Simulation summary

rev-vdW-DF2//r2SCAN+rVV10 gives the reaction Hf(NMe2)4 → Hf(NMe2)3* + NMe2* (Hf(NMe2)4 = tetrakis(dimethylamido)hafnium) at a full inhibitor layer of aniline (bound by aniline + OH* → C6H6N* + H2O; 4.6 per nm²) on (-111) facet of monoclinic HfO2 bearing 2.3 terminal and 2.3 bridging hydroxyl (OH) groups per square nanometer (1.31 nm² cell) (remark: not checked against measurements; from a constrained structure, not a true saddle; the inhibitors move aside, over an unknown barrier) a transition-state energy relative to the separated reactants of 11.70 eV, an activation barrier from the adsorbed state of 12.25 eV and a transition-state destabilization by the inhibitor (positive if raised), inhibited minus uninhibited surface at their respective best sites of 13.38 eV.